Simulation summary

Ga5 La1 Pt2 in Immm, orthorhombic was studied in DFT-r2SCAN, where its formation energy equals -0.77 eV per atom.